Task: estimate the HSE06 + Boltzmann transport with a constant mean free path result for PtSn4-type IrSn$_{4}$ (r2SCAN structure, axes c < a < b) (remark: not checked against measurements).
Answer: transverse orbital magnetoresistance Δρ/ρ (averaged over three axes, with field times mean free path at 100 T nm) 2.9 %, transverse orbital magnetoresistance Δρ/ρ (averaged over three axes, with field times mean free path at 1000 T nm) 57 %, longitudinal orbital magnetoresistance Δρ/ρ (averaged over three axes, with field times mean free path at 100 T nm) 1.5 % and longitudinal orbital magnetoresistance Δρ/ρ (averaged over three axes, with field times mean free path at 1000 T nm) 22 %

Task: estimate the HSE06 on r2SCAN geometries result for an H atom (neighbours Zn at 1.64 Å (which has 4 O), Zn at 1.78 Å (3 O); nearest O at 2.18 and 2.37 Å) with the most spin in its sphere at interstitial H (charge 0; as H on metal; nearest metals Zn at 1.6 Å, Zn at 1.8 Å, In at 2.7 Å, Zn at 2.9 Å and Zn at 2.9 Å) in amorphous In-Zn oxide (In:Zn = 1:5) (remark: a learned potential made the glass; the structure isn't a minimum in HSE06; this form is never the stable one in HSE06).
Answer: isotropic ¹H hyperfine coupling 781 MHz, principal ¹H hyperfine value (smallest in size) 779 MHz, principal ¹H hyperfine value (middle in size) 782 MHz and principal ¹H hyperfine value (largest in size) 783 MHz

Task: estimate the PBE0-D3(BJ)/SMD//B3LYP-D4 result for the reaction in water from reactants H$_{3}$PO$_{4}$ and GeF(OH)$_{3}$ to products HF and P(O)(OH)$_{2}$(OGe(OH)$_{3}$) (undissociated molecules at 1 mol/L in pure water, no explicit solvent) (remark: checked against only a few measurements; the continuum hydrates HF too weakly).
Answer: Gibbs energy of reaction at 25 °C 26.3 kJ/mol

Q: What does r2SCAN+rVV10 give for Rh_2 on β-Si$_{3}$N$_{4}$(10-10) (4.5 NH$_{2}$ nm⁻² and 4.5 NH nm⁻²) (unreacted with the surface) (remark: this method missed its lab check; may include a change of the surface itself; an atom lies within the surface)?
A: The energy of the heaped or upright form less the flat-lying form is -0.05 eV.

Q: What does rev-vdW-DF2 give for pyrrole adsorbed on bare β-Mo2N(001) (coverage 0.69 per nm², intact) (remark: the surface is metastable, as it has a lower form)?
A: The shortest bond from adsorbate C to surface Mo is 2.25 Å.

Task: estimate the optB88-vdW//rev-vdW-DF2 result for the decomposition CH$_{3}$I* → CH$_{3}$* + I* over Al-terminated γ-TiAl(110) (remark: the same calculation in rev-vdW-DF2 missed its lab check).
Answer: activation barrier from the adsorbed reactant 0.59 eV and energy of the transition state relative to the gas-phase reactant 0.12 eV

Task: estimate the r2SCAN+rVV10//rev-vdW-DF2 result for Al5 W1(10-11) surface [P6$_{3}$22, no. 182] (outer planes as cut: Al/Al/W/Al at depths of 0.0/0.3/0.6/1.0 Å) (remark: not checked against measurements).
Answer: work function 4.19 eV

Task: estimate the PBEsol ΔSCF on r2SCAN+rVV10 geometries result for a Cl atom (bonded to Mo, and to Al of the surface; one of 2 alike) of intact adsorbed MoOCl4 on bare α-Al2O3(0001) (coverage 0.73 per nm²) (remark: its lab check passed, but had no case like this; partly dissociated, with a bond stretched by over 18%; a bond of the surface opens).
Answer: core-level Cl 2p3/2 binding energy (from the vacuum level of the adsorbate-free surface, calibrated to one measured line) 204.43 eV